C8H6BrN3O2 in #2 (under biaxial strain of +1.2% in the (001) plane) was studied in HSE06+D3(BJ), where its calculated minimum direct energy gap equals 3.996 eV.

Within HSEsol, Ruddlesden-Popper Ba2ZrO4 in I4/mmm (+3% uniaxial strain along [001], other dimensions held) is found to have a calculated minimum direct energy gap of 4.806 eV and a median energy of optical excitations of 9.755 eV.